First-principles data

crystal, space group, theory, result
Ba₂In₅Ge₃, #115, DFT-r2SCAN, volume-specific absorption cross-section σ_abs/V of a small sphere in H₂O (400–700 nm) 13 μm²/μm³; volume-specific absorption cross-section σ_abs/V of a small sphere in H₂O (700–1350 nm) 3.3 μm²/μm³
YAg3Zn2, P63/mmc, DFT-r2SCAN, unscreened Drude plasma frequency ħω_p 5.73 eV; smallest principal Drude plasma energy ħω_p 5.68 eV; lowest plasmon energy 9.55 eV; localized surface plasmon resonance quality factor −ε1/ε2 at 633 nm 1.5; αs (opaque sample) 27 %; visible light transmission (VLT) through a 10 nm film 39 %
ScCoIrGa, #216, DFT-r2SCAN, bare plasma frequency ωpl 2.81 eV; root mean square (RMS) electron velocity on the Fermi surface 3.76 ×10⁵ m/s; product of resistivity and mean free path 25.9 ×10⁻¹⁶ Ω m²
Sc4Pd2AgAu, R-3m, DFT-r2SCAN, average Bader charge of Sc 1.61 e; average Bader charge of Pd -1.64 e; average Bader charge of Ag -1.29 e; average Bader charge of Au -1.85 e
TlCeNiF₆, #163, r2SCAN+U shifted to the HSE06 gap, refractive index in the long-wavelength limit 1.53; electronic contribution to the dielectric constant 2.34; index of refraction at 589 nm 1.54; birefringence in the long-wavelength limit 0.023; optical anisotropy Δn (589 nm) 0.024; Abbe number (νd) 60
Sr₁₇Ta₁₀S₄₂, #1, r2SCAN+rVV10, tantalum 5d occupation number per atom 3.6; sulfur 3p occupation number per atom 4.9; band center ε_3p − E_VBM of occupied S states -1.94 eV
YFe6Sn6, P6/mmm, DFT-r2SCAN, volume-specific absorption cross-section σ_abs/V of a small sphere in H₂O (400–700 nm) 11 μm²/μm³; volume-specific absorption cross-section σ_abs/V of a small sphere in H₂O (700–1350 nm) 4.3 μm²/μm³
C₄H₅LiO₆, #4, r2SCAN+rVV10, average QTAIM atomic volume of Li 3.0 Å^3; average QTAIM atomic volume of H 3.6 Å^3; average QTAIM atomic volume of C 5.5 Å^3; average QTAIM atomic volume of O 16.4 Å^3